Simulation summary

compound & symmetry & case & method & result \\
\hline
Y$_2$MoMnO$_7$ & Fd$\bar{3}$m & random solid solution & r2SCAN+U & average magnitude of the local Mn spin moment (atomic spheres) 3.37 μB; average magnitude of the local Mo spin moment (atomic spheres) 0.57 μB \\
InGaZnO4 & P2/m & Sn on Ga's site next to a vacancy of Zn, an ordered alloy & HSE06 & total spin moment for q = -1 0 μB \\
TiFeIrIn(1 0 0) slab & F$\bar{4}$3m & top layer TiIn, then FeIr & r2SCAN & workfunction 3.9 eV \\
Ru$_2$Ge$_3$(1 0 2) slab & P$\bar{4}$c2 & top layer Ge, then Ge and 2 Ru & r2SCAN & workfunction 4.5 eV \\